Calculated properties

At the PBE+D3(BJ) level, MoSeTe in #160 shows a formation energy of -0.46 eV/atom. At the PBE0@PBE level, a 2D form of ordered SnS₀.₅Se₀.₅ in #26 (3 layers) (remark: doubtful) shows an electron affinity of 3.23 eV.